First-principles data

ωB97M-V//r2SCAN+rVV10 predicts that the reaction O-H* + Cu(acac)2 → O-Cu(acac)* + Hacac (first ligand exchange) on hydroxylated α-cristobalite SiO2(101) with 4.9 single silanols per nm² (lateral cell area of 1.63 nm²) (remark: r2SCAN+rVV10 missed its lab check on barriers) has a surface reaction barrier from the adsorbed reactant, E_act of 0.38 eV, a ΔE‡ measured from the infinitely separated reactants of -1.06 eV, a reverse activation energy from the adsorbed products of 0.05 eV and an overall activation energy, largest rise from any state to a later one, with desorption included of 1.55 eV.
rev-vdW-DF2//r2SCAN+rVV10 predicts that the reaction GeCl2(g) + H* → GeHCl2* (insertion in a surface bond) at a surface Si atom on H-covered Si(110) (1.25 nm² cell) (remark: not checked against measurements) has a surface reaction barrier from the adsorbed reactant, E_act of 1.36 eV, a ΔE‡ measured from the infinitely separated reactants of 0.87 eV, a reverse barrier height E_b,rev of 1.49 eV and an overall energy barrier (largest rise from any state to a later one) of 1.36 eV.